La8Ru3Pt2 (P-1), neutral La-on-Ru antisite (7-fold site), 26-atom cell; r²SCAN; density of states N(E) averaged over approximately EF ± 0.4 eV: 0.856 states/eV per atom
KPrO₂ (R3̄m), (112̄0) facet, 3.6 Å thick film; GGA-PBEsol; work function Φ: 1.61 eV
MgCdS₂ (Pmmn), P_S center (next to 4 Cd and 2 Mg), substitution level 1/16; TASK; calculated largest spacing between adjacent energy levels near the Fermi level: 2.127 eV; calculated energy of the lowest unoccupied state relative to the highest occupied state: 0.000 eV
TiSn₃S₃Se₅ (Pm), 2D form, 1 ML; LDA (remark: doubtful); E_vac − E_VBM: 6.24 eV
Ta2NiGe (P21/m); r²SCAN; density of states N(E) averaged over approximately EF ± 0.2 eV: 0.709 states/eV per atom
Ca₄Pt₃Ag (R3̄m); HSE06 (remark: doubtful: it includes the strain energy of another functional's geometry); heat of formation: -0.77 eV per atom
Hf₃Cu₂Zn₃ (P6̄2m), Ag_Cu center, substitution level 1/6; OFR2 (remark: doubtful: it includes the strain energy of another functional's geometry); substitution energy E_sub: 0.79 eV
Pb₂SnSTe₂ (P3m1), (112̄0) facet, 6.6 Å thick film; r²SCAN+rVV10+SOC; E_vac − E_VBM: 4.62 eV
distorted-rutile NbO₂ (I4₁/a), neutral Hᵢ center, 48-atom simulation cell, O-rich chemical potentials; LDA (remark: doubtful: it includes the strain energy of another functional's geometry); defect formation energy: 0.19 eV
AuTlSb (Pna2₁), Pb_Tl center (site 2 of 2), substitution level 1/8; HSE06; substitution energy E_sub: 0.31 eV
BeCdZnTe₃ (P3m1), (112̄0) facet, 6.4 Å thick film; WC (remark: doubtful: it includes the strain energy of another functional's geometry); specific surface energy: 0.30 J/m²
Ag15InSn4 (P4/mmm), neutral Sn vacancy (site 1 of 2), 40-atom cell, from the pure elements; GGA-PBEsol; defect formation energy: 0.94 eV
SrPdTe (P63/mmc); HSE06; calculated largest spacing between adjacent energy levels near the Fermi level: 0.524 eV; calculated energy of the lowest unoccupied state relative to the highest occupied state: 0.524 eV
Nb₈Mn₅Fe₃ (Pm3̄m); r²SCAN; cell volume per atom: 14.3 A^3/atom
ScTi2N3 (Immm); GGA-PBEsol; Debye temperature (elastic): 932.7 K
Lu₂GeSiO₇ (Cm), neutral Vac_Lu center, calculated in a cell of 33 atoms; r²SCAN+rVV10; total spin magnetic moment of the cell: 3 μB; maximum site-projected spin moment: 0.600 μB